Simulation summary

the gas-phase dissociation BOCl2 → BOCl + Cl
functional: r2SCAN-D4//ωB97X-D3(BJ)
remark: not checked against measurements
bond dissociation energy D_0: 1.38 eV

gas-phase dissociation Mo(allyl)3 → Mo(allyl)2 + allyl
functional: ωB97M-V//ωB97X-D3(BJ)
remark: not checked against measurements; a ground state's spin is unsure
bond dissociation energy D_0: 2.69 eV

the gas-phase dissociation SnH2(OMe)2 → SnH2(OMe) + OCH3
functional: CCSD(T)//ωB97X-D3(BJ)
remark: not checked against measurements
bond dissociation energy D_0: 3.47 eV

reaction IrO<sub>2</sub>(OH)<sub>2</sub>(g) → IrO(OH)<sub>2</sub>(g) + O(g)
functional: B2GP-PLYP-D3(BJ)//ωB97X-D3(BJ)
remark: not checked against measurements
bond dissociation energy D_0: 3.27 eV

the gas-phase dissociation Mo(NtBu)Cl → MoCl + NtBu
functional: PBE0-D3(BJ)//ωB97X-D3(BJ)
remark: not checked against measurements
bond dissociation energy D_0: 4.49 eV

Mo(CO)2(NH3)(g) dissociating to Mo(CO)(NH3)(g) and CO(g)
functional: CCSD(T)//ωB97X-D3(BJ)
remark: not checked against measurements; some of this molecule's thresholds have a large triples correction; a ground state's spin is unsure
bond dissociation energy D_0: 1.93 eV

the gas-phase dissociation MeSO3H → SO2(OH) + CH3, parent molecule: methanesulfonic acid
functional: ωB97M-V//ωB97X-D3(BJ)
remark: not checked against measurements
bond dissociation energy D_0: 3.31 eV

the gas-phase dissociation WHF → WH + F
functional: r2SCAN-D4//ωB97X-D3(BJ)
remark: not checked against measurements
bond dissociation energy D_0: 5.67 eV